According to revTPSS, a neutral Sb vacancy defect in Ag₂BaSb₂Sr (#164) (24-atom supercell) (remark: doubtful: the moment doesn't fit the electron count, so bands are partly filled on this k-mesh) has a net spin moment of the cell of 0.554 μB and a largest spin moment on one atom of 0.026 μB.